Simulation summary

[r²SCAN+rVV10] NiCl2(10-14), reaction Ni(acnac)* + Cl* → Ni vacancy + NiCl(acnac)(g) (acnac = 4-iminopent-2-en-2-olate) at a top Ni atom (originally bonded to 5 Cl), 1.44 nm² cell (remark: not checked against measurements; another spin state is close in energy): desorption energy of the volatile etch product = 3.02 eV
[DFT (r2SCAN)] β-Si3N4, substitutional H impurity at the N site (HN), 2c (on the threefold axis) N site, charge -2, H relaxed off the site, like an interstitial beside a vacancy: on-site spring constant k_min of hydrogen in the most compliant direction = 2.6 eV/Å², H self-force constant in the principal direction of intermediate stiffness = 6.3 eV/Å², maximum principal value of the onsite force-constant tensor Φii of the hydrogen atom = 12.5 eV/Å²
[DD-r²SCAN] wurtzite GaN in P63mc, Zn-vacancy pair (ZnGa–VGa), net spin 1 μB at charge +1 and 0 μB at charge 0 (remark: the same atoms are lower as another defect; such values missed their lab check): Eem for electron capture at q = +1 (vertical, if radiative) = 1.59 eV, vertical optical transition energy for electron ionization at q = 0 = 2.90 eV, vertical emission energy for radiative hole capture at charge state 0 = 0.79 eV, vertical valence-band-to-defect transition energy, initial charge +1 = 2.11 eV
[DFT (r2SCAN)] amorphous Ga-Zn-O with Ga:Zn = 2:1, O atom (bonded to 3 Ga; 3.03 Å from the defect) at interstitial H (charge -1; as H on metal; nearest metals Ga at 1.6 Å, Zn at 2.5 Å, Zn at 3.0 Å, Zn at 3.1 Å and Zn at 3.2 Å) (remark: not checked against measurements; a learned potential made the glass; usually not the lowest form at this charge; without the cell's charged background, about 0.2 eV higher per unit of positive charge; with the core hole its sign may differ): initial-state O 1s binding energy relative to the average for oxygen in the defect-free film = -0.19 eV, O 1s binding energy shift in the initial-state approximation, relative to the same atom without the defect = -0.49 eV
[r²SCAN+rVV10] slab model of the orthorhombic Pca21 ZrO2 (011) surface (free-standing, 8 cation layers), polar axis c, with 3 × (O replaced by 2 F) on each face per 38 Å² cell (remark: not checked against measurements; the k-mesh can miss a band edge): ionization potential of the positively poled surface = 8.95 eV, Eea (positively polarised face) = 4.60 eV, electron affinity (negative polarization face) = 4.97 eV
[r²SCAN ΔSCF on r²SCAN+rVV10 geometries] 1 ML H(fcc)/Ru(0001), N atom (bonded to 3 C and Al) of intact adsorbed AlH3(NMe3), coverage 0.99 per nm² (remark: its lab check passed, but had no case like this; the hole is probably overscreened in this small cell): N 1s BE (vs. EF, one-point calibration to experiment) = 401.17 eV
[PBEsol on r²SCAN geometries] IrO2 in P42/mnm, interstitial Ta (remark: not checked against measurements): heat of solution of Ta from bulk tantalum = 0.44 eV
[rev-vdW-DF2] reaction Ni(tmeda)(C2H5)Cl* + H* → Ni(tmeda)Cl* + C2H6* on Al-terminated NiAl(100), tmeda: tetramethylethylenediamine (remark: an earlier saddle may be higher): r(Ni···C) of the scissile bond in the transition structure = 2.92 angstrom, length of the forming C-H bond in the transition state = 1.49 angstrom, modulus of the imaginary harmonic frequency of the transition structure on a rigid slab = 1287 cm-1, net atomic Bader charges summed over the adsorbate in the transition state = -2.46 e, ZPE correction to the forward barrier = -0.05 eV
[r²SCAN on HSE06 geometries] corundum (Al2O3), Cl-F pair (ClO–FO), charge +1, spin 1/2, about C1 symmetry, nucleus: Cl with 4 Al at 2.17 to 2.30 Å, part of the defect, 3.86 Å from the atom with the most spin (remark: this charge is never the stable one): CQ(³⁵Cl) = 15.2 MHz, spin-up minus spin-down electron count in the atom's Voronoi cell = 0.024 electrons
[rev-vdW-DF2] MoH2Cp2 adsorbed on Mo(110) precovered with 11.4 H per nm², 1.75 nm² cell (remark: an adsorbate's ring lies on the surface, and has nearly left its metal; an adsorbed state may be short-lived): net Bader charge of the adsorbate = -1.13 e
[PBE0-D3(BJ)//ωB97X-D3(BJ)] reactant complex of the gas-phase ligand exchange Rh(hfac)(CO)2 + BH3 → RhH(CO)2 + BH2OC(CF3)(CHC(CF3)(O)), singlet; hfac: hexafluoroacetylacetonate (remark: not checked against measurements): ΔH(298 K) relative to separated reactants = -42.0 kJ/mol
[HSE06-D3(BJ)//r²SCAN+rVV10] ScF3(100) surface at a six-coordinate site, reaction Sc* + 3 F* + HNMe2(g) → Sc vacancy + ScF2(NMe2)(g) + HF(g) at a top Sc atom (originally bonded to 6 F), 1.62 nm² cell (remark: r2SCAN+rVV10 missed its lab check on which materials etch; includes a rearrangement of the surface; the vacancy's form may be peculiar to r2SCAN+rVV10): ΔE_rxn per atom removed (overall reaction) = 6.24 eV
[binary-encounter-Bethe (BEB) theory on G0W0 levels//ωB97X-D3(BJ)] gaseous BMe(NMe2)2, name: bis(dimethylamino)(methyl)borane (remark: not checked against measurements): electron kinetic energy at the ionisation cross-section peak (E_peak) = 73 eV
[hybrid DFT (HSE06)] vacancy on an O site near the interface of nitrided SiO2 with Si(110), 3.4 Å into the amorphous SiO2 from interface 1, at a site bonded to 2 Si (remark: one site in one model; a metastable level; this method missed its lab check): E(+2/+1) − EV, with EV of Si = 0.05 eV, Ec − E(+2/+1), Si = 1.08 eV, thermodynamic transition level ε(+2/+1) relative to the valence band maximum of amorphous SiO2 = 3.58 eV, EC − Et (+2/+1, a-SiO2) = 3.89 eV
[DFT (r2SCAN)] intermetallic AuAl2 in Fm-3m, isolated 3.12 nm thick (111) slab, 27 atomic layers, both faces Al-terminated and cut 0.87 Å above the next Au layer (remark: this method missed its lab check on elements' work functions): workfunction ϕ = 4.45 eV
[RPBE + defect scattering theory] cobalt silicide CoSi2 in Fm-3m, one extra P atom, having taken the site of one Co, which it pushed off (remark: not checked against measurements; a host atom left its site as it relaxed; probably only metastable against splitting into two defects): residual resistivity increase per at.% of defects, dilute limit = 13.9 μΩ cm per at.%
[rev-vdW-DF2] Ru(chd)(CO)3 adsorbed on Al-terminated RuAl(100) precovered with 1.2 chd per nm², 1.61 nm² cell, chd: 1,3-cyclohexadiene (remark: this method missed its lab check on clean surfaces): energy of adsorption (negative = exothermic) = -1.38 eV, change in adsorption energy relative to the clean surface (positive = weaker binding) = -0.14 eV
[r²SCAN molecular dynamics] clean TiN(100) surface, one impact of a neutral 50 eV Ar atom, incident along the normal, aimed at a point 0.1 Å from the highest Ti atom, on a line that passes 0.10 Å from Ti 0.2 Å below the top and 0.10 Å from N 2.2 Å below the top, slab at 0 K, depths below the host's highest atom, negative above it (remark: one trajectory, not a mean): projectile nearest-neighbour distance after 30.2 fs = 2.17 angstrom, projectile nearest-neighbour distance after 46.9 fs = 2.87 angstrom, projectile nearest-neighbour distance after 61.9 fs = 3.06 angstrom, projectile nearest-neighbour distance after 75.8 fs = 3.31 angstrom, projectile nearest-neighbour distance after 90.8 fs = 3.95 angstrom, projectile nearest-neighbour distance after 106.1 fs = 4.64 angstrom
[HSE06 (partly with r²SCAN force constants) + T-matrix and Boltzmann transport] 3C-SiC in F-43m, W on Si's site, neutral, 2 unpaired electrons, 1e20 defects/cm³ (remark: the same calculation in r2SCAN missed its lab check; leaves out scattering by the defect's spin or reorientation; from a small supercell, whose images affect the defect strongly): κph at 300 K for a 20 nm phonon-boundary scattering length = 31.7 W/mK, κph at 300 K for a 100 nm phonon-boundary scattering length = 72.1 W/mK, κph at 300 K for a 1000 nm phonon-boundary scattering length = 115 W/mK
[optB88-vdW on rev-vdW-DF2 geometries] unmodified rhodium (111), ordered monolayer of the phosphonic acid C6H7O3P (R-PO(OH)2 → RPO3H* + ½ H2, R = phenyl), 3.22 molecules per nm², 1 per cell (remark: this kind of calculation missed its lab check; such changes were mostly too negative; noisy by about 0.05 eV): work function shift ΔΦ on coating = -1.60 eV
[PBEsol ΔSCF on r²SCAN+rVV10 geometries] hydroxylated bixbyite Y2O3(111), with 3.1 bridging OH per nm², O atom (in C5H7O2; bonded to C, and to 2 Y of the surface) of reacted acetylacetone (enol) (split into C5H7O2 (on Y) and H (on O)), coverage 0.52 per nm² (remark: not checked against measurements; other products may be lower): O 1s XPS chemical shift from O bound to C in gas-phase acetylacetone (Hacac) = -1.52 eV
[DFT (PBEsol)] intermetallic Ni3Al in Pm-3m, randomly located oxygen interstitial defects (O_i), 2.9 per 100 lattice sites, begun with parallel moments: typical O–O nearest-neighbor distance = 4.77 angstrom, typical shortest O–Al distance for each O atom = 1.91 angstrom, typical shortest O–Ni distance for each O atom = 1.90 angstrom, typical Al–Al nearest-neighbor distance = 3.48 angstrom, typical shortest Al–Ni distance for each Al atom = 2.44 angstrom, typical Ni–Ni nearest-neighbor distance = 2.47 angstrom
[rev-vdW-DF2] the reaction Si3H8* → SiH3SiHSiH3* + H* on Si-terminated Mo3Si(110) precovered with 5.9 I per nm², 1.35 nm² cell (remark: this method missed its lab check on clean surfaces' barriers; it may split as it lands; the layer rearranges into a higher form than its reference, and a lower one may exist): forward activation barrier from the adsorbed reactant = 1.04 eV
[HSE06 on r²SCAN geometries] amorphous In-Ga-O with In:Ga = 2:1, O atom (bonded to 1 In and 2 Ga; 3.27 Å from the defect) at interstitial H (charge -1; as a hydroxyl; nearest metals In at 2.5 Å, Ga at 2.7 Å, In at 2.8 Å, In at 2.8 Å and Ga at 2.9 Å) (remark: such values missed their lab check; a learned potential made the glass; it may ionize in a larger cell; metals trap two of the electrons, and in HSE06 such forms are almost never as stable as charge +1; includes a lasting rearrangement of the glass): ¹⁷O quadrupolar coupling constant C_Q = 5.66 MHz
[CCSD(T)//ωB97X-D3(BJ)] the gas-phase ligand exchange Al(CH3)2Cl + BBr3 → Al(CH3)BrCl + BBr2CH3 (remark: not checked against measurements): enthalpy change of the reaction at 298 K = -106.5 kJ/mol
[ωB97X-D3(BJ)] gaseous PtI2(CO)2: permanent electric dipole moment (μ) = 0.00 D
[r²SCAN+rVV10] hydroxylated β-Ga2O3(010), with 5.8 terminal OH and 5.8 bridging OH per nm², reaction O-H* + SiH2Cl2 → O-SiH2Cl* + HCl (first ligand exchange), 1.37 nm² cell (remark: not checked against measurements; includes a rearrangement of the surface; other bonds change too): adsorption energy prior to reaction (negative values indicate binding) = -1.05 eV
[ωB97M-V/SMD//B3LYP-D4] second reaction intermediate of aqueous-phase cleavage of SiH(SiH3)2-SiH3, a silicon cluster model, at the Si-Si bond by the F⁻ anion, 3 further explicit waters, etchant at 1 mol/L, associative path; at this point: with the bond broken and a new group on the center: Si–Si(leaving group) Wiberg bond index = 0.07, intrinsic atomic orbital partial charge on the central silicon atom = 0.66 e, IAO partial charge of the leaving silicon atom = -0.21 e, Wiberg bond order of the new Si–F bond = 0.53
[r²SCAN with a full core hole] non-crystalline In–Ga–Zn oxide with [In]:[Ga]:[Zn] = 1:4:1, O atom (neighbours Ga at 1.82 Å (which has 4 O), Zn at 2.00 Å (4 O), In at 2.18 Å (6 O)), defect-free, quenched sample 5, 1 eV broadening, energy scale calibrated to ZnO's measured peak (remark: such values missed their lab check; a learned potential made the glass): O K-edge onset energy (σ = 0.25 Mb) = 531.95 eV, centre of gravity of the oxygen K-edge X-ray absorption spectrum over 528–548 eV = 538.53 eV, energy position of peak 1 of 3 in the O K-edge X-ray absorption near-edge structure = 534.2 eV, energy position of oxygen K-edge XANES peak 2 of 3 = 537.9 eV, oxygen K-edge NEXAFS peak position (3rd peak out of 3) = 544.9 eV
[hybrid DFT (HSE06)] HfZrO4 in P-1, Rh on Zr's site, an ordered alloy, with the pure elements as reservoirs (remark: an unsure finite-size correction; a hybrid suits this metal reservoir poorly; not checked against measurements): formation energy at the VBM for charge state -5 = 30.79 eV
[ωB97M-V//ωB97X-D3(BJ)] gas-phase Al(CH3CH(CH3)O)(CH3)2 + CH3SH → Al(CH3CH(CH3)O)(CH3S)(CH3) + CH4 (remark: this method missed its lab check on activation energies): activation enthalpy at 298 K relative to the separated reactants on the singlet surface = 28.6 kJ/mol
[rev-vdW-DF2 on r²SCAN+rVV10 geometries] hydrogenated a-SiC containing 42 atom % H (Si40C44H60 supercell), reaction Si-Si + H2S → Si-SH + H-Si of one molecule with one Si-Si bond, at one 2.31 Å bond picked as typical, with the attacked Si bonded to 1 H, 2 C and 1 Si, and the leaving Si to 2 C and 2 Si at angles of 103°, 113° and 114° to the bond (remark: not checked against measurements; the glass is a bond-switching model): pre-reactive complex energy relative to the separated reactants (free molecule and empty glass) = 0.36 eV